[r2SCAN+rVV10] O₂/O-terminated TiN(111), O filling the next N layer, one in three O bearing H, coverage 1.08 per nm², intact (remark: not checked against measurements; an idealized termination; at best metastable, as a reacted form is lower in r2SCAN+rVV10; a bond of the surface opens): adsorption energy (negative if bound) = -2.37 eV
[transition-state theory on optB88-vdW//r2SCAN+rVV10] amorphous Ta₂O₅ surface bearing 4.7 OH groups per nm², reaction O-H* + HfCl4 → O-HfCl3* + HCl at a full inhibitor layer of trimethoxy(propyl)silane (bound by Si(nPr)(OMe)3 + H* → SiC5H13O2* + CH4O; 1.6 per nm²), less one molecule per cell,, 1.27 nm² cell, gas at 10 Pa (remark: not checked against measurements; one patch of a glass that a learned potential made; the slab has a lower form; with estimated vibrations): log10 of the net rate per site in s⁻¹, ignoring competing reactions (150 °C) = 4.2, log10 of the net rate per site in s⁻¹, ignoring competing reactions (250 °C) = 4.1, log10 of the net rate per site in s⁻¹, ignoring competing reactions (350 °C) = 4.1
[rev-vdW-DF2] dissociation of adsorbed AlH₂ into AlH* and H* on Al-terminated Al₃Ti(110): Al-H distance in the transition state (breaking bond) = 2.36 Å, magnitude of the transition state's imaginary frequency (rigid slab) = 396 cm-1, net Bader charge on the adsorbate in the transition state = -0.88 e, zero-point correction to the forward barrier = -0.07 eV
[r2SCAN+rVV10] bare Al(111) surface, surface Al atom (bonded to 9 Al, and to Hf of the adsorbate; level with the adsorbate-free surface's top heavy atom; one of 2 alike) beside intact adsorbed HfCl4, coverage 0.91 per nm²: shortest bond length Al-Al = 2.79 Å, longest bond length Al-Al = 2.90 Å, bond length Al-Hf (to the adsorbate) = 2.91 Å
[LAK on r2SCAN geometries] amorphous phase of In-Ga-Zn-O with 3:1:1 cation stoichiometry, O atom (bonded to 2 In and 1 Ga; 3.08 Å from the defect) at an O vacancy holding one H (charge +1; as H on metal; the missing O was bonded to 2 In and 1 Ga; nearest metals Ga at 1.6 Å, In at 2.2 Å, In at 2.6 Å, In at 3.2 Å and In at 3.6 Å) (remark: such values missed their lab check; a learned potential made the glass): quadrupole coupling C_Q of ¹⁷O = 5.03 MHz
[HSE06 (partly with r2SCAN force constants) + T-matrix and Boltzmann transport] indium gallium zinc oxide (R3m, no. 160), O vacancy, ordered model, (3 Ga + 1 Zn)-coordinated O site, charge +2, no free-carrier scattering, averaged over directions (remark: the same calculation in r2SCAN missed its lab check on dopants that give free carriers; the defect's scattering is probably a little low; the change in the bonds probably reaches beyond the atoms calculated; the real, disordered material conducts heat much less well; a lower structure may have been missed; this charge state may not be the stable one): lattice thermal conductivity at 300 K (1e17 defects/cm³) = 25.4 W/(m K), lattice thermal conductivity at 300 K (1e18 defects/cm³) = 25.3 W/(m K), lattice thermal conductivity at 300 K (1e19 defects/cm³) = 24.7 W/(m K), lattice thermal conductivity at 300 K (1e20 defects/cm³) = 20.5 W/(m K), lattice thermal conductivity at 300 K (1e21 defects/cm³) = 11.3 W/(m K)
[r2SCAN-D4/SMD//B3LYP-D4] Y silicate Y-O bond cleavage by H₃PO₄ (Y(OH)₂(H₂O)-OSi(OH)₃ cluster, water as solvent), 3 further explicit waters, etchant at 1 mol/L, a path on which the metal first binds the new group (remark: this method missed its lab check; rough, as its top isn't a saddle; the metal has fewer neighbors than in many solids, so may react far more easily than its film; the metal may hold too few waters; ωB97M-V's barriers on metals are below measured ones; forms with a further bridge, which can be much lower, were left out): Gibbs energy barrier at 25 °C (largest rise from the reactants or any minimum reached first, even off the path) = 44.7 kJ/mol, log10 of the Eyring rate per bond in s⁻¹ (25 °C, 1 mol/L of etchant) = 5.0
[r2SCAN+rVV10] amorphous SiO₂ bearing 4.1 OH groups per square nanometer, C atom (in C8H25MoN4; bonded to 3 H and N; one of 8 alike) of reacted Mo(NMe2)4 (turned into C8H25MoN4 (with H from the slab, on O)), coverage 0.69 per nm² (remark: one small patch, and a learned potential made the glass; the surface is metastable, as it has a lower form; other products may be lower): shortest bond length C-H = 1.09 Å, longest bond length C-H = 1.10 Å, bond length C-N = 1.45 Å, height above the adsorbate-free surface's top heavy atom = 2.2 Å
[B3LYP-D4/C-PCM with no outer waters] aqueous [CrO3(O2)]²⁻, tetrahedral, singlet, ligand bound by 1 O; ligand, in any protonation state: peroxide: highest harmonic wavenumber = 956 cm-1
[transition-state theory on rev-vdW-DF2//r2SCAN+rVV10] pristine Ru(0001), reaction Hf(NMe2)4 → Hf(NMe2)3* + NMe2* (Hf(NMe2)4 = tetrakis(dimethylamido)hafnium) at a full inhibitor layer of pivalic acid (bound by tBuCOOH → C5H9O2* + ½ H2; 3.8 per nm²), less one molecule per cell,, 1.57 nm² cell, gas at 10 Pa (remark: not checked against measurements; from a constrained structure, not a true saddle; the inhibitors move aside, over an unknown barrier; with estimated vibrations): log10 of the rate constant of the reaction from the adsorbed state in s⁻¹ (250 °C) = -27.5
[transition-state theory on rev-vdW-DF2//r2SCAN+rVV10] Cl-terminated Si₀.₅Ge₀.₅(100)-(2×1) surface with one Cl per dimer atom, etch step (*Ge)(*Si)SiCl2 + HCl(g) → (*Si)SiCl3 + *GeH (HCl breaking the Si-Ge back bond; once the site has reacted with 1 Cl2), 1.22 nm² cell (remark: r2SCAN+rVV10 missed its lab check on barriers; a lower path may exist; includes the strain of a crowded layer; one random arrangement of the alloy): log10 of the rate of crossing the barrier in s⁻¹ (from the gas at 1 Torr, per free site, 25 °C) = -21.8, log10 of the rate of crossing the barrier in s⁻¹ (from the gas at 1 Torr, per free site, 250 °C) = -11.5, log10 of the rate of crossing the barrier in s⁻¹ (from the gas at 1 Torr, per free site, 600 °C) = -5.8, log10 of the rate constant of crossing the barrier in s⁻¹ (from the adsorbed state, 25 °C) = -15.1
[RPBE on rescaled r2SCAN geometries] platinum silicide (Pnma, no. 62), unsupported nanowire of diameter 0.44 nm with its axis along [001], made, 6 atoms per repeat, as Pt3Si3 (remark: partly reconstructed from the ideal cut): density of states at the Fermi level (broadened, with the Fermi level inside its gap) = 0.0006 states/(eV atom)
[HSE06 on r2SCAN+rVV10 geometries] polar orthorhombic (Pca21) ZrO2 with Mg on 3.12% of the cation sites and compensating vacancies on 1.56% of the O sites, (001) film at +3% biaxial strain, one quasi-random Zr31MgO63 cell, uniform polarization reversal with the polar and spacer layers swapping roles (remark: not checked against measurements; the path passes a structure below both polar states; may be too low, as this method's own top may lie elsewhere): switching barrier = 3.5 meV per formula unit
[ωB97M-V//ωB97X-D3(BJ)] gaseous MoCpCl2, name: dichloro(cyclopentadienyl)molybdenum: change in the cation's energy on relaxing from the neutral's geometry = -0.36 eV, change in the anion's energy on relaxing from the neutral's geometry = -0.13 eV
[PBEsol on r2SCAN+rVV10 geometries] antipolar o-ZrO₂ (100) film (Pbca, freestanding, 6 cation layers thick), indexed on a 10.1 × 5.3 × 5.1 Å cell, at +3% biaxial strain, bare (remark: not checked against measurements): energy of the equally strained crystal that it was cut from relative to the bulk monoclinic (P21/c) phase without strain = 123.4 meV per cation
[HSE06 hybrid DFT] orthorhombic Sb2Se3 (Pnma), Ga on Sb's site, on the 4c site with 5 Se neighbours at a mean 2.84 Å, with the pure elements as reservoirs (remark: not checked against measurements): formation energy with Fermi level in mid gap = -0.43 eV, most stable charge with Fermi level in mid gap = 0.00 e, formation energy with Fermi level at valence band top (charge 0) = -0.43 eV
[ωB97M-V//PBE0-D3(BJ)] the gas-phase reaction TiCl3(NHMe) → TiHCl3 + HN=CH2 (remark: not checked against measurements): reaction enthalpy at 298 K = 228.6 kJ/mol, Gibbs energy of reaction at 298 K and 1 bar = 183 kJ/mol, Gibbs energy of reaction at 500 K and 1 bar = 151 kJ/mol, Gibbs energy of reaction at 700 K and 1 bar = 119 kJ/mol
[r2SCAN+rVV10 on rescaled rev-vdW-DF2 geometries] layer of atomic O on the Al-terminated Al3Ta(110) surface, 10.0 O atoms/nm² (remark: the same calculation in rev-vdW-DF2 missed its lab check on pure metals; metastable, as a structure with one of the layer's atoms under the surface lies lower): mean adsorption energy per O atom (O taken from gaseous H2O minus H2, negative if exothermic) = -1.66 eV
[rev-vdW-DF2] subsurface N interstitial at the Al-terminated RuAl(100) surface, the most weakly bound atom of an adsorbed layer of 5.6 N atoms/nm² (4 per cell), with the others left on the surface, most stable site up to 2.15 Å deep (remark: this method missed its lab check on pure metals; metastable, as a structure with another adatom moved lies lower): energy relative to N on the surface = 1.35 eV
[RPBE on rescaled r2SCAN geometries] one additional Cl atom incorporated in an amorphous TaN matrix, in one cell, at the highest saddle of the easiest endless path, with nearby atoms Ta 2.29, Ta 2.32, N 2.46, N 2.50, N 2.58, Ta 2.63 Å away, without zero-point energy (remark: not checked against measurements; an unconverged hop may be higher; for H in metallic glasses such barriers are mostly above the measured ones; a learned potential made the glass): activation energy of permeation (per atom, from Cl2 gas) = 4.29 eV, activation energy of diffusion = 4.68 eV
[rev-vdW-DF2 on r2SCAN+rVV10 geometries] amorphous SiOCN with 11 at.% H (Si₄₀O₄₀N₁₈C₁₀H₁₄ model), one HCl molecule, at one cell's bottleneck, in a ring of 7 Si, 2 N and 5 O atoms, centred 1.75 Å from the nearest atom of the undisturbed glass, closest contact H to O 1.84 Å (remark: not checked against measurements; the glass is a bond-switching model; for the intact gas, which may also react with the glass): barrier to permeation (highest point of the easiest path through the glass, relative to the free gas) = 2.69 eV, barrier to diffusion (highest point of the easiest path through the glass, relative to the lowest site) = 3.27 eV
[HSE06 on r2SCAN geometries] gallium(III) phosphide (F-43m, no. 216), shear displacement of 1/2[1-10] across the (111) slip plane, in the shuffle set, under 2% compressive biaxial strain in the plane (remark: not checked against measurements): unstable stacking fault energy (relaxed only along the normal) = 1532 mJ/m²
[HSE06 on r2SCAN geometries] silicon nitride, Si knock-on, β-Si3N4 structure, bonded to 4 N, 182-atom cell at 0 K, kicked about 3° off [-1010], 55° from pointing at a bonded neighbour, on a line that passes 0.9 Å from the N atom 3.2 Å ahead, one trajectory after a recoil of 74 eV (remark: not checked against measurements): potential energy over the perfect crystal's (at the trajectory's highest frame) = 55.14 eV
[r2SCAN+rVV10] Br-doped 2H-WS₂ (P63/mmc) with 1.56% of S sites substituted (5.7×10²⁰ cm⁻³), bulk layered crystal, periodic array of neutral dopants, at the undoped r2SCAN+rVV10 lattice (remark: not checked against measurements; rough, as the carriers share unlike valleys): mean linear lattice strain if the cell were freed = 0.060 %, lattice strain along c if the cell were freed = 0.145 %, lattice strain perpendicular to c if the cell were freed = 0.017 %, linear lattice strain per dopant density = 1.04 Å³, calculated change in the band gap from the dopants' lattice strain alone = 0.007 eV
[DFT-LDA] w-Ga₀.₇₅Sc₀.₂₅N:La with La at 16.7% of cation sites, stress-free, one quasi-random Ga28Sc12La8N48 cell (remark: not checked against measurements): lattice constant a = 3.379 Å, lattice constant c = 5.259 Å
[r2SCAN meta-GGA] amorphous phase of In-Ga-Zn-O with 2:2:1 cation stoichiometry, O atom (bonded to 3 Ga; 2.66 Å from the defect) at interstitial H (charge +1; as a hydroxyl; nearest metals Ga at 2.3 Å, Ga at 2.5 Å, Ga at 2.5 Å, In at 2.6 Å and Zn at 3.0 Å) (remark: not checked against measurements; a learned potential made the glass; without the cell's charged background, about 0.2 eV higher per unit of positive charge; with the core hole its sign may differ): initial-state O 1s binding-energy shift (relative to its element's mean in the defect-free film) = 0.71 eV, initial-state O 1s binding-energy shift (relative to the same atom without the defect) = 0.21 eV
[HSE06 on r2SCAN geometries] Si (Fd-3m) substitutionally doped with 1.5×10²¹ cm⁻³ Bi (3.12 at.%), periodic array of neutral dopants, at the undoped r2SCAN lattice, no spin-orbit coupling (remark: not checked against measurements): Fermi level above the conduction band edge (undoped host with as many electrons in rigid bands) = 0.358 eV, density of states at the Fermi level (undoped host with as many electrons in rigid bands) = 7.6e+21 per eV per cm³
[r2SCAN+rVV10] pristine Pt(111), reaction Hf(NMe2)4 → Hf(NMe2)3* + NMe2* (Hf(NMe2)4 = tetrakis(dimethylamido)hafnium) at a full inhibitor layer of 3-hexyne (bound by hexyne → C6H9* + ½ H2; 3.0 per nm²), less one molecule per cell,, 1.67 nm² cell (remark: an unconfirmed saddle): Bader charge of the reacting Pt atom at the transition state = -0.27 e, Bader charge of the reacting Hf atom at the transition state = 2.36 e, Bader charge of the reacting N atom at the transition state = -1.00 e
[r2SCAN + T-matrix and Boltzmann transport] 4H-SiC (P63mc), Te on C's site, 4H polytype, quasi-cubic (k) C site, neutral, 1e20 defects/cm³, averaged over directions (remark: this method missed its lab check): lattice thermal conductivity at 200 K = 200 W/(m K), lattice thermal conductivity at 400 K = 107 W/(m K), lattice thermal conductivity at 600 K = 77.5 W/(m K)
[LAK + defect scattering theory] AlCu (C2/m, no. 12), Al monovacancy, the 2d Al site, cell with β = 125° (remark: not checked against measurements): residual resistivity in the dilute limit (averaged over directions) = 8.34 μΩ cm per at.%
[optB86b-vdW] a 5-layer stack of MoS2 in AbA BcB AbA BcB AbA stacking, sites lettered from the bottom, anions in capitals (remark: not checked against measurements): valence band maximum relative to the vacuum above = -5.463 eV, conduction band minimum relative to the vacuum above = -4.483 eV
[HISS] monoclinic HfO2 (P21/c), F on O's site next to interstitial H, on the O site with 3 Hf neighbours at a mean 2.08 Å, net spin 1 μB at charge -1 and 0 μB at charge -2, in a metastable form at charge -2 (remark: one charge is never the lowest (negative U); from an extrapolated curve; such values missed their lab check): relaxation energy (charge -2, from the geometry of charge -1) = 0.76 eV, Huang Rhys factor (charge -2, from the geometry of charge -1) = 20